Simulation summary

PBEsol on HSE06 geometries run on beta-gallium sesquioxide (space group #12), Tc at the Ga position, charge +1, spin 3/2, on the Ga site with 6 O at a mean 2.00 Å, about Cs symmetry, nucleus: Ga with 4 O at 1.82 to 1.89 Å, 3.45 Å from the atom with the most spin, mean of 2 alike finished: e²qQ/h for ⁶⁹Ga = 20.0 MHz, integrated spin magnetization in the atom's Voronoi volume = 0.004 electrons
HSE06 run on wurtzite GaN (space group P63mc), Be on Ga's site next to a vacancy of Ga, charge -1, spin 3/2, about C1 symmetry, nucleus: Ga with 4 N at 1.93 to 1.95 Å, 3.93 Å from the atom with the most spin (remark: the sign means little, as η is near 1) finished: e²qQ/h for ⁶⁹Ga = -9.32 MHz, electric field gradient asymmetry parameter = 0.98